DFT results

Within r²SCAN, double perovskite calcium magnesium tungstate is found to have a ΔHf of -3.0 eV per atom.